DFT results

According to PBEsol, ZrO₂ (zirconium(IV) oxide) (P4₂/nmc) (+1.2% biaxial strain in the (001) plane) has a strain along the (001) plane normal of -0.472 %.
According to PBEsol, Ge₂N₄Si (I4̄2d) (-1% biaxial strain in the (001) plane) has a strain along the (001) plane normal of 1.131 %.
At the PBEsol level, YVAs2 (P4/mmm) (-1.5% biaxial strain in the (001) plane) shows a strain along the (001) plane normal of 0.278 %.
At the PBEsol level, Co₃NiSi₈ (I4/mmm) (+1.5% biaxial strain in the (001) plane) shows a strain along the (001) plane normal of -1.703 %.
At the PBEsol level, CuSe₂Tl (I4̄2d) (+1.5% biaxial strain in the (001) plane) shows a strain along the (001) plane normal of -2.049 %.
At the PBE level, Fe2Co2N (P4/mmm) (+1.6% biaxial strain in the (001) plane) shows a strain along the (001) plane normal of -0.984 %.
According to PBE, NiPtRu₂ (P4mm) (+1.2% biaxial strain in the (001) plane) has a strain along the (001) plane normal of -1.294 %.
At the PBE level, Co₆TiW (P4/mmm) (+0.75% biaxial strain in the (001) plane) shows a strain along the (001) plane normal of -0.706 %.